Calculated properties

HSE06-D3//r2SCAN+rVV10 run on SiH2I2 adsorbed on α-cristobalite SiO2(101) with 4.9 Si-CH3 per nm², coverage 0.61 per nm², intact (remark: not checked against measurements) finished: energy of adsorption, negative when adsorption is favorable = -0.56 eV
r2SCAN on r2SCAN+rVV10 geometries run on Si(100)-(2×1), with one Cl on each dimer atom, S atom (in O2S; bonded to 2 O, and to Si of the surface) of reacted SO2 (inserted into a surface Si-Si bond), coverage 0.85 per nm² (remark: other products may be lower) finished: ground-state QTAIM charge of S = 1.26 e
r2SCAN run on glassy InGaZnO₄, O atom (bonded to 1 In, 1 Ga and 1 Zn at 1.85 to 2.13 Å), defect-free, melt-quenched sample 1 (remark: such values missed their lab check; a learned potential made the glass) finished: NQCC C_Q for ¹⁷O = 5.53 MHz, quadrupole asymmetry parameter η = 0.15
r2SCAN+rVV10 run on clean monoclinic HfO₂(1̄11) surface, C atom (in C5H7O2; bonded to O and 2 C; one of 2 alike) of reacted acetylacetone (enol) (split into C5H7O2 (on Hf) and H (on O)), at a coverage of 0.76/nm² (remark: other products may be lower) finished: r(C-O) = 1.28 Å, minimum C–C bond length = 1.40 Å, longest C–C bond length = 1.50 Å, height h above the top non-H atom of the adsorbate-free slab = 2.0 Å
harmonic transition-state theory on rev-vdW-DF2 run on reaction NH3* → NH2* + H* on Ru(0001) precovered with 1.3 dmbd per nm², 1.59 nm² cell, dmbd: 2,3-dimethylbutadiene (remark: this method missed its lab check on clean surfaces' barriers; any barrier to entering the layer is left out) finished: log₁₀ of the reaction probability per gas-surface collision at 300 °C, without blocking by the layer = -3.0